K2MgGeSe3S (Cm, #8)
functional: DFT (r2SCAN)
ε(0): 7.9